DFT results

We ran PBE+D3(BJ) on an atomically thin sheet of BiSbSeTe2 (C2/m, monoclinic) (2 layers) and found that its ionization potential is 4.9 eV.